r2SCAN+rVV10 predicts that trigonal BaCd2P2 [P-3m1] has a formation enthalpy of -0.76 eV/atom.

r2SCAN+rVV10 predicts that Na2CuP [Cmcm] has a B_0 of 39 GPa.

diffusion Monte Carlo on cohesion (with LDA's fixed nodes) gives tetragonal Ba4F6O [P-42m] a diffusion Monte Carlo cohesive energy of 5.26 eV/atom.

r2SCAN gives tetragonal NbO4Sr2 [I4/mmm] a B_0 of 141 GPa.

r2SCAN predicts that cubic B6Co21Sc2 [Fm-3m] has a net magnetic moment μ of 1.00 μB per atom.

r2SCAN predicts that Mn5RhAs3 [Amm2] has a B_0 of 87 GPa.

HSE06 gives tetragonal Be2Gd2GeO7 [P-42_1m] a calculated minimum direct band gap of 6.33 eV.

r2SCAN gives B2 MgAu [Pm-3m] a net magnetic moment μ of 0.00 μB per atom.

r2SCAN gives orthorhombic CuMg3Rh2 [Cmmm] a volumetric mass density of 6.41 g/cm^3, an E_compound − E_competing phases of -10 meV/atom, a cohesion energy of 3.72 eV/atom and a Fermi-level density of states of 0.19 per eV per atom.

r2SCAN predicts that ZrTi5N6 [C2/m] has a formation enthalpy of -1.91 eV/atom.

r2SCAN+U predicts that monoclinic CCuLiNa2O7P [P2_1/m] has a volumetric mass density of 3.14 g/cm^3 and an E_compound − E_competing phases of 10 meV/atom.

HSE06 gives palmierite-type Ba3O8P2 a calculated minimum direct band gap of 7.10 eV.

r2SCAN+rVV10 gives rhombohedral RbSbTe2 [R-3m] a volumetric mass density of 5.21 g/cm^3, an E_compound − E_competing phases of -4 meV/atom and a cohesion energy of 2.76 eV/atom.

r2SCANh predicts that tetragonal GeO8Zr3 [I-42m] has a formation enthalpy of -3.30 eV/atom.

r2SCAN+rVV10 gives tetragonal BPSi2 [I-42d] a net magnetic moment μ of 0.00 μB per atom.

the Bethe-Salpeter equation (on r2SCAN's bands, from HSE06's gap) gives trigonal BaMgO2 [P3_121] (gap: HSE06) an optical gap (first bright exciton, based on the HSE06 fundamental gap) of 4.26 eV.